DFT results

formula  space group  method  remark  ΔH_mix relative to YScPt2 (P4/mmm) and LaScPt2 (P4/mmm) [meV per atom]
LaY3Sc4Pt8  #139  DFT-PBEsol  doubtful  6.410
La3YSc4Pt8  #139  DFT-r2SCAN  doubtful  6.078